First-principles data

Q: What does r2SCAN give for AlMg2Ru (P4mm, No. 99)?
A: The bulk modulus K is 74 GPa.

Task: estimate the r2SCAN result for B3C3Sc (P-62m, No. 189).
Answer: bulk modulus K 172 GPa

Task: estimate the r2SCAN result for AlAu (P21/c, No. 14).
Answer: bulk modulus K 100 GPa

Task: estimate the r2SCAN result for Ba2GaPd (P21/m, No. 11).
Answer: bulk modulus K 27 GPa